We ran hybrid DFT (HSE06) on orthorhombic LiZr₃ intermetallic (Pmmn, no. 59) (remark: doubtful: it includes the strain energy of another functional's geometry) and found that its heat of formation is 0.29 eV/atom.
We ran TM on rhombohedral C1 N1 Nb1 Ti1 (R3m, no. 160) and found that its heat of formation is -1.19 eV/atom.
When orthorhombic LaPdCo₄ intermetallic (Cmmm, no. 65) is calculated with MACE-MPA-0 (machine-learned potential), the heat of formation is -0.17 eV/atom.
When monoclinic gallium aluminum phosphide (GaAlP₂) (P2₁/m, no. 11) is calculated with DFT (r2SCAN), the heat of formation is -0.41 eV/atom.
We ran MS-B86bl on tetragonal yttrium gallium aluminum nitride (Y₃GaAlN₅) (I4mm, no. 107) and found that its heat of formation is -0.95 eV/atom.
When tetragonal strontium magnesium copper silicide (SrMgCuSi₂) (I4̄m2, no. 119) is calculated with PET-OMat-S (machine-learned potential), the heat of formation is -0.32 eV/atom.
We ran PET-MAD-S 1.6 (machine-learned potential) on rhombohedral Ag5 F1 H4 (R3̄m, no. 166) and found that its heat of formation is -0.03 eV/atom.
We ran hybrid DFT (HSE06) on orthorhombic Ta₂Al₃In intermetallic (Fmmm, no. 69) and found that its heat of formation is 0.05 eV/atom.
We ran PET-OMAD-S (machine-learned potential) on rhombohedral lead magnesium sulfide (Pb₃Mg₂S₅) (R3̄m, no. 166) and found that its heat of formation is -0.88 eV/atom.
When rhombohedral Ge3 S6 Sb2 (R3m, no. 160) is calculated with DFT (LDA) (remark: doubtful: it includes the strain energy of another functional's geometry), the heat of formation is -0.29 eV/atom.
When trigonal cadmium zinc sulfide (Cd₃Zn₅S₈) (P3m1, no. 156) is calculated with PBEsol+D3 (remark: doubtful: it includes the strain energy of another functional's geometry), the heat of formation is -0.78 eV/atom.
We ran DFT (LDA) on trigonal copper gold telluride (CuAuTe₂) (P3m1, no. 156) and found that its heat of formation is 0.06 eV/atom.
When orthorhombic Ta₆Cd₃Ag intermetallic (Amm2, no. 38) is calculated with DFT (r2SCAN), the heat of formation is 0.17 eV/atom.
We ran r²SCAN-L on tetragonal strontium silver oxide (SrAgO₂) (P4/mmm, no. 123) and found that its heat of formation is -1.66 eV/atom.
When orthorhombic titanium vanadium silicide (Ti₂VSi₆) (C222, no. 21) is calculated with DFT (LDA) (remark: doubtful: it includes the strain energy of another functional's geometry), the heat of formation is -0.62 eV/atom.
When In3AlN3Sb (P3m1) is calculated with hybrid DFT (HSE06), the heat of formation is 0.07 eV/atom.
When Mg2Zr2Ga (I4/mmm) is calculated with MACE-MPA-0 (machine-learned potential), the heat of formation is -0.23 eV/atom.
We ran DFT (r2SCAN) on orthorhombic Ca₂PtAu intermetallic (Amm2, no. 38) and found that its heat of formation is -0.92 eV/atom.
We ran DFT (r2SCAN) on monoclinic yttrium lutetium copper telluride (YLuCu₂Te₄) (P2/m, no. 10) and found that its heat of formation is -1.03 eV/atom.
When tetragonal Al1 As1 In2 P2 (I4̄m2, no. 119) is calculated with DFT-PBEsol, the heat of formation is -0.30 eV/atom.
We ran optB86b-vdW on orthorhombic As4 In5 P1 (Imm2, no. 44) (remark: doubtful: it includes the strain energy of another functional's geometry) and found that its heat of formation is -0.18 eV/atom.
We ran TPSS on rhombohedral indium zinc gallium selenide (InZn₃GaSe₆) (R3m, no. 160) (remark: doubtful: it includes the strain energy of another functional's geometry) and found that its heat of formation is -0.57 eV/atom.
When Al2In2NP2As (Pm) is calculated with TPSS (remark: doubtful: it includes the strain energy of another functional's geometry), the heat of formation is -0.38 eV/atom.
We ran OFR2 on tetragonal RuRh₄Ti₅ intermetallic (P4/mmm, no. 123) and found that its heat of formation is -0.74 eV/atom.